First-principles data

alpha-Al2O3 in R-3c, Zn on Al's site next to interstitial Cu, in its lowest form at each charge by DD-r2SCAN (remark: the supercell may bias an open shell's anisotropy; not checked against measurements) → ∂E^f/∂ε<sub>biax</sub>, (001) plane, tensile ε > 0, q = +1, E<sub>F</sub> = VBM -143 meV/%, strain derivative of the defect formation energy for uniaxial stress along [100] (tensile strain positive), charge state +1, E<sub>F</sub> at the VBM, minimum over defect orientations -65 meV/%, formation energy change per unit tensile strain under [100] uniaxial stress, highest value over orientations, q = +1, E<sub>F</sub> at the valence band maximum -24 meV/%